{"formula": "transition state of the gas-phase reaction CoCp(CO)2 + SiH(OSiH3)3 → CoH(CO)2 + Si(OSiH3)3(cyclo[CHCHCHCHCH])", "case": "singlet path; second reactant: a molecular model of a hydride; surface modeled: silica", "xc": "ωB97X-D3(BJ)", "remark": "spin-contaminated", "Si-C distance (forming bond) [Å]": 1.99, "Si-C Mayer bond order (forming bond)": 0.78}